DFT results

Zn2AlO2N [Pca21], wavelength: 405, thickness: 400, diameter: 20, bias: 0.8, gap: HSE06, bands: semilocal / a photodiode's simulation (drift-diffusion, with HSE06's gap and AMSET on r2SCAN's bands) (remark: for evenly absorbed light, since the calculation absorbs none) / photodiode cut-off frequency 15.91 GHz / photodiode saturation current density 4302.7 A/cm²
orthorhombic ThTc2Al10 [Cmcm, #63] / r²SCAN / bulk elastic modulus 123 GPa
orthorhombic Ba3GeO [Pnma, #62] / r2SCAN+rVV10 / bulk elastic modulus 42 GPa
Cu2AlBSe4 [I-4], gap: own, wavelength: 589, thickness: 500 / r²SCAN / calculated absorption onset relative to the band gap 0.16 eV / calculated Kane energy parameter of the lowest vertical band-to-band transition 2.35 eV / optical constant n at 589 nm 2.88 / Δn at 589 nm 0.008
tetragonal Sr2CoN2 [I4/mmm, #139] / r²SCAN / formation energy per atom -0.69 eV atom⁻¹
rhombohedral SrTaN2 [R-3m, #166] / Eliashberg theory (on r2SCAN's linear response, with PBEsol's spin-orbit correction) / ξ0 (clean limit, r2SCAN + any SOC correction) 28 nm / λ⟨ω²⟩ (r2SCAN, with any SOC correction) 1232 meV² / ω_log 18.4 meV
tetragonal Ag3Pb [I4/mmm, #139] / r²SCAN / formation energy per atom 0.09 eV atom⁻¹
trigonal Sr2Bi2Te5 [P-3m1, #164] / perturbation theory (r2SCAN) / electronic contribution to the dielectric constant as entered in AMSET 11.8
BaIn [Cmcm] / rev-vdW-DF2 / formation energy per atom -0.44 eV atom⁻¹
orthorhombic Na3Sr2TaO6 [Fddd, #70] / PBE0 / volume 14.2 Å³ per atom
Dy3BiO4Cl4 [P4mm] / BSE on r2SCAN / X-ray linear dichroism (XLD) at the oxygen K edge 1.05 Mb / Bethe-Salpeter exciton binding energy Eb of the first O 1s absorption peak -1.2 eV
Sr2Ga2TaSbO10 [P-1] / r²SCAN / rigidity modulus 54 GPa / tensile modulus 140 GPa
tetragonal ordered InAs0.25P0.75 [I-42m, #121], temperature: 300 / r2SCAN+rVV10 / phonon thermal conductivity κph in the direction where it is highest, from the Boltzmann equation with r2SCAN at 300 K 40.33 W/mK / isotope-pure κph at T = 300 K, averaged over directions (BTE, r2SCAN) 40.15 W/mK / four-phonon scattering fraction for heat-carrying modes at 300 K from the Boltzmann transport equation with r2SCAN 28.0 % / phonon mean free path at 50% cumulative lattice thermal conductivity at 300 K (BTE, r2SCAN) 842.7 nm / phononic thermal conductivity κph parallel to the crystallographic a axis at 300 K from the BTE at the r2SCAN level 40.33 W/mK / lattice thermal conductivity along the b axis at 300 K (BTE, r2SCAN) 40.33 W/mK
HfSe2S [P21/m] / Boltzmann equation in r2SCAN+rVV10 / wave-like tunneling fraction of the lattice thermal conductivity at 300 K from the Boltzmann transport equation with r2SCAN 6.96 % / r2SCAN Boltzmann-equation mean phonon linewidth relative to frequency at 300 K 5.67 % / average κL at 300 K (BTE, r2SCAN) 2.02 W/mK
orthorhombic NH4Cu(HSeO3)2Cl [Pnma, #62] / r2SCAN+U / maximum phonon frequency ω_max at the Gamma point (no NAC) 3410 cm⁻¹
rhombohedral HgGa4Sb4Te [R3m, #160], (11-20) surface plane / r2SCAN+rVV10 / surface formation energy 0.57 J/m2
triclinic CuZn3GaS5 [P1, #1] / Boltzmann equation in r2SCAN / wave-like tunneling fraction of the lattice thermal conductivity at 300 K from the Boltzmann transport equation with r2SCAN 1.70 % / κph anisotropy ratio (max/min, 300 K, r2SCAN-BTE) 1.13 / lowest principal lattice thermal conductivity at 300 K from the phonon Boltzmann equation with r2SCAN force constants 14.76 W/mK / r2SCAN Boltzmann-equation mean phonon linewidth relative to frequency at 300 K 2.26 % / Tr(κL)/3 (r2SCAN, T = 300 K) 15.6 W/mK
calcite-type VBO3, bands: r2scan, kelvin: 600 / r2SCAN+DMFT on the frontier bands at 600 K / z component of the instantaneous local moment in frontier-band DMFT 2 Bohr magnetons
tetragonal TlLa4Te3 [I4/mmm, #139] / r2SCAN+rVV10 / rigidity modulus 29 GPa / tensile modulus 74 GPa
orthorhombic Y3CoO6 [Cmc21, #36] / r2SCAN+U / crystallographic density Dx 5.28 g cm⁻³ / E_compound − E_competing phases 28 meV per atom
Ba2BiInS5 [Cmc21] / r²SCAN / phononic thermal conductivity κph parallel to the crystallographic a axis at 300 K from the BTE at the r2SCAN level 2.35 W/mK / lattice thermal conductivity along the b axis at 300 K (BTE, r2SCAN) 0.82 W/mK / κph ∥ c (300 K, BTE, r2SCAN) 0.93 W/mK / phonon mean free path at 50% cumulative lattice thermal conductivity at 300 K (BTE, r2SCAN) 16.7 nm / isotope-pure κph at T = 300 K, averaged over directions (BTE, r2SCAN) 1.37 W/mK / four-phonon scattering fraction for heat-carrying modes at 300 K from the Boltzmann transport equation with r2SCAN 10.6 %
tetragonal Sc2SnO2 [I4/mmm, #139] / r2SCAN+rVV10, from the optical spectrum / Drude plasma frequency 5.43 eV
tetragonal Ag2ZnGeTe4 [I-4, #82] / HSE06 / formation energy per atom -0.28 eV atom⁻¹
alpha-Cu3V2O8 [P-1] / Boltzmann equation in r2SCAN+U (remark: without scattering by spins) / κL,max/κL,min at 300 K from the r²SCAN+U phonon BTE 2.84 / lowest directional κL at 300 K (r2SCAN+U, phonon BTE) 1.45 W/mK / average lattice thermal conductivity at 300 K (r2SCAN+U) 2.82 W/mK